Computed values

When melt-quenched amorphous Sb₄₀Te₂₅Se₃₅ (at.%) is calculated with r2SCAN with HSE06's shift (remark: a learned potential made the glass; this method failed a lab check: Tauc gap, between like materials), the calculated optical band gap (Tauc) is 0.924 eV.
When melt-quenched amorphous C₄₃H₃₂Si₁₅B₁₀ (2.327 g/cc) is calculated with r2SCAN+rVV10 (remark: a learned potential made the glass), the elastic modulus (E) is 195 GPa, the average bond length is 1.733 Å, the per-atom formation energy is 0.145 eV per atom and the p is 7.1 GPa.
When amorphous Zr53Ti47 oxide is calculated with r2SCAN (remark: a learned potential made the glass), the total dielectric constant (electronic + ionic) is 26.3.
We ran r2SCAN on melt-quenched amorphous (Al₂O₃)₀.₄₀₈(SrO)₀.₃₁(HfO₂)₀.₂₈₂ (remark: a learned potential made the glass) and found that its total dielectric constant (electronic + ionic) is 10.9.